Calculations on Sr₈Fe₇WO₂₄ (Pm3̄m, No. 221) with r²SCAN+U (remark: the crystal is unstable) yield an energy to give off O2 of 0.81 eV per molecule.
Calculations on CaRu2O6 (P-31m) with r2SCAN yield an energy to give off O2 of 1.66 eV per molecule and a mass that the first step gives off as O2 of 2.4 %.
With r²SCAN+U, we obtain for Sr₈MgFe₄WO₂₀ (P4/n, No. 85) (remark: the crystal is unstable) an energy to give off O2 of 0.04 eV per molecule.
Calculations on YBi7W2Te2O24 (P1) with r²SCAN+U (remark: the crystal is unstable) yield an energy to give off O2 of -3.07 eV per molecule.
With r²SCAN+U, we obtain for Cs9K3Mn2W4O24 (P1) (remark: the crystal is unstable) an energy to give off O2 of -0.41 eV per molecule.